According to transition-state theory on rev-vdW-DF2//r²SCAN+rVV10, the reaction SiMe3(NMe2) → SiC4H12N* + CH3* (SiMe3(NMe2) = (dimethylamino)trimethylsilane) on bare WC(0001), ending in W (0.88 nm² cell, gas at 10 Pa) (remark: this method missed its lab check on sticking probabilities; a lower, reacted state exists; with estimated vibrations) has a log10 of the net turnover frequency in s⁻¹ at 150 °C, neglecting competing reactions of 2.7, a log10 of the net turnover frequency in s⁻¹ at 250 °C, neglecting competing reactions of 1.4, a log10 of the net turnover frequency in s⁻¹ at 350 °C, neglecting competing reactions of 0.5 and a log10 of the net turnover frequency in s⁻¹ at 450 °C, neglecting competing reactions of -0.2.
According to transition-state theory on HSE06-D3(BJ)//r²SCAN+rVV10, the reaction HBpin → B(pin)* + H* (HBpin = pinacolborane) on amorphous Al2O3 with 7.2 OH/nm² (1.11 nm² periodic slab, gas held at 10 Pa) (remark: r2SCAN+rVV10 missed its lab check on sticking probabilities; includes a surface proton's move; one patch of a glass that a learned potential made; the product can fall back, so it assumes a further step that takes 1 s; the product is barely a minimum; the slab has a lower form; with estimated vibrations) has a log10 of the net turnover frequency in s⁻¹ at 150 °C, neglecting competing reactions of -10.2, a log10 of the net turnover frequency in s⁻¹ at 250 °C, neglecting competing reactions of -9.8, a log10 of the net turnover frequency in s⁻¹ at 350 °C, neglecting competing reactions of -10.6 and a log10 of the net turnover frequency in s⁻¹ at 450 °C, neglecting competing reactions of -11.2.
According to transition-state theory on ωB97M-V//r²SCAN+rVV10, the reaction O-H* + Hf(NEtMe)4 → O-Hf(NEtMe)3* + HNEtMe (Hf(NEtMe)4 = tetrakis(ethylmethylamido)hafnium) at a full inhibitor layer of acetic acid (bound by AcOH + OH* → C2H3O2* + H2O; 6.7 per nm²), less one molecule per cell, on amorphous HfO2 with 6.7 OH/nm² (1.19 nm² periodic slab, gas held at 10 Pa) (remark: not checked against measurements; a surface atom is drawn up, over an unknown barrier; crowded by its periodic images; from a constrained structure, not a true saddle; one patch of a glass that a learned potential made; the separated products may be too high; the true top may be higher; with estimated vibrations) has a log10 of the net turnover frequency in s⁻¹ at 150 °C, neglecting competing reactions of -5.9, a log10 of the net turnover frequency in s⁻¹ at 250 °C, neglecting competing reactions of -6.2 and a log10 of the net turnover frequency in s⁻¹ at 350 °C, neglecting competing reactions of -6.3.
According to transition-state theory on r²SCAN+rVV10, the reaction RuCpEt(CO)2 → Ru(C5H5)Et(CO)* + CO (RuCpEt(CO)2 = dicarbonyl(cyclopentadienyl)(ethyl)ruthenium) on amorphous TiO2 with 4.1 OH/nm² (1.46 nm² periodic slab, gas held at 10 Pa) (remark: this method missed its lab check on sticking probabilities; one patch of a glass that a learned potential made; with estimated vibrations) has a log10 of the net turnover frequency in s⁻¹ at 150 °C, neglecting competing reactions of -16.0, a log10 of the net turnover frequency in s⁻¹ at 250 °C, neglecting competing reactions of -13.3, a log10 of the net turnover frequency in s⁻¹ at 350 °C, neglecting competing reactions of -11.4 and a log10 of the net turnover frequency in s⁻¹ at 450 °C, neglecting competing reactions of -10.0.
At the transition-state theory on r²SCAN+rVV10 level, the reaction MoO2Br2 → MoO2Br* + Br* at a full inhibitor layer of acetic acid (bound by AcOH → C2H3O* + O* + ½ H2; 3.9 per nm²) on Mo(110) (clean surface) (1.54 nm² periodic slab, gas held at 10 Pa) (remark: not checked against measurements; an unconfirmed saddle; the product can fall back, so it assumes a further step that takes 1 s; with estimated vibrations) shows a log10 of the net turnover frequency in s⁻¹ at 250 °C, neglecting competing reactions of 0.9, a log10 of the net turnover frequency in s⁻¹ at 400 °C, neglecting competing reactions of 0.7 and a log10 of the net turnover frequency in s⁻¹ at 550 °C, neglecting competing reactions of -1.0.
According to transition-state theory on rev-vdW-DF2//r²SCAN+rVV10, the reaction O-H* + MoO2(acac)2 → O-MoO2(acac)* + Hacac (MoO2(acac)2 = bis(acetylacetonato)dioxomolybdenum) on amorphous MoO3 with an OH density of 4.1 nm⁻², as a model of native Mo oxide (1.46 nm² periodic slab, gas held at 10 Pa) (remark: this method missed its lab check on sticking probabilities; a structure isn't fully relaxed; from a constrained structure, not a true saddle; one patch of a glass that a learned potential made; with estimated vibrations) has a log10 of the net turnover frequency in s⁻¹ at 150 °C, neglecting competing reactions of -8.3, a log10 of the net turnover frequency in s⁻¹ at 250 °C, neglecting competing reactions of -5.5, a log10 of the net turnover frequency in s⁻¹ at 350 °C, neglecting competing reactions of -5.3 and a log10 of the net turnover frequency in s⁻¹ at 450 °C, neglecting competing reactions of -5.1.
At the transition-state theory on rev-vdW-DF2//r²SCAN+rVV10 level, the reaction [C6H5N]H* + MoCl5 → [C6H5N]MoCl4* + HCl at a full inhibitor layer of aniline (bound by aniline + OH* → C6H6N* + H2O; 3.6 per nm²) on model of the native oxide film on cobalt, wurtzite CoO(0001) with bridging OH at a surface density of 5.7 nm⁻² (1.40 nm² periodic slab, gas held at 10 Pa) (remark: not checked against measurements; from a constrained structure, not a true saddle; its electronic state is in doubt; the adsorbed precursor is ionized, so this holds only at about one per cell; the separated products may be too high; this method nearly closes the oxide's gap; with estimated vibrations) shows a log10 of the net turnover frequency in s⁻¹ at 250 °C, neglecting competing reactions of 3.6, a log10 of the net turnover frequency in s⁻¹ at 400 °C, neglecting competing reactions of 3.9 and a log10 of the net turnover frequency in s⁻¹ at 550 °C, neglecting competing reactions of 3.5.
At the transition-state theory on HSE06-D3(BJ)//r²SCAN+rVV10 level, the reaction C3H9OSi* + H* → C3H10OSi at a full inhibitor layer of (dimethylamino)trimethylsilane (bound by SiMe3(NMe2) + H* → SiC3H9* + C2H7N; 2.0 per nm²) on OH- and NH-terminated β-Si3N4(0001) (6.0 OH/nm², 6.0 NH/nm²) (1.50 nm² of surface per supercell) (remark: r2SCAN+rVV10 missed its lab check on layers' densities and losses; no saddle was found; the product isn't quite the equation's; the slab has a lower form) shows a log10 of the net turnover frequency in s⁻¹ at 150 °C, neglecting competing reactions of -33.0, a log10 of the net turnover frequency in s⁻¹ at 250 °C, neglecting competing reactions of -23.0, a log10 of the net turnover frequency in s⁻¹ at 350 °C, neglecting competing reactions of -16.3 and a log10 of the net turnover frequency in s⁻¹ at 450 °C, neglecting competing reactions of -11.4.